hexagonal Co4LuB in No. 191, ISPIN = 1 by r²SCAN+rVV10 (remark: doubtful: it includes the strain energy of another functional's geometry) => total energy with respect to the ferromagnetically initialised solution 175.8 meV per Co atom
trirutile cobalt(II) tantalate, alternating spin-up and spin-down (001) planes by revTPSS (remark: doubtful: it includes the strain energy of another functional's geometry) => total energy with respect to the ferromagnetically initialised solution 1.62 meV per Co atom
Co5Pd in Cm, no spin by DFT (LDA) (remark: doubtful: it includes the strain energy of another functional's geometry) => total energy with respect to the ferromagnetically initialised solution 159.7 meV per Co atom
BaLaCo2O6 in P4/mmm, no spin by LDA+U (remark: doubtful: it includes the strain energy of another functional's geometry) => total energy with respect to the ferromagnetically initialised solution 184.3 meV per Co atom
hexagonal Co6WNb in No. 187, alternating spin-up and spin-down (0001) planes by DFT-r2SCAN (remark: doubtful: it includes the strain energy of another functional's geometry) => total energy with respect to the ferromagnetically initialised solution 40.92 meV per Co atom
monoclinic SnCoAg2 in No. 6, ISPIN = 1 by r²SCAN+rVV10 (remark: doubtful: it includes the strain energy of another functional's geometry) => total energy with respect to the ferromagnetically initialised solution 367.8 meV per Co atom
CdI2-type cobaltous bromide, ISPIN = 1 by LDA (VWN) (remark: doubtful: it includes the strain energy of another functional's geometry) => total energy with respect to the ferromagnetically initialised solution -80.80 meV per Co atom
Co3ZnN in Pm-3m, no spin by DFT-r2SCAN (remark: doubtful: it includes the strain energy of another functional's geometry) => total energy with respect to the ferromagnetically initialised solution 204.7 meV per Co atom
rhombohedral AgCo in No. 166, ISPIN = 1 by DFT-PBEsol => total energy with respect to the ferromagnetically initialised solution 297.9 meV per Co atom
Co8Si3Ge in Pm, spins alternating (010) planes by DFT (LDA) (remark: doubtful: it includes the strain energy of another functional's geometry) => total energy with respect to the ferromagnetically initialised solution -3.01 meV per Co atom
cubic AlCo2W in No. 225, ISPIN = 1 by SCAN (remark: doubtful: it includes the strain energy of another functional's geometry) => total energy with respect to the ferromagnetically initialised solution 389.6 meV per Co atom
cubic Co3LiC in No. 221, ISPIN = 1 by DFT (LDA) (remark: doubtful: it includes the strain energy of another functional's geometry) => total energy with respect to the ferromagnetically initialised solution 13.81 meV per Co atom